GaHf₂ (I4/mcm) by PBEsol (remark: without LO-TO splitting) => highest-frequency Γ mode without LO–TO splitting 242 cm⁻¹
rock-salt LaP (Fm-3m), at 8 GPa by PET-OMAD-S (machine-learned potential) (remark: without LO-TO splitting) => highest-frequency Γ mode without LO–TO splitting 178 cm⁻¹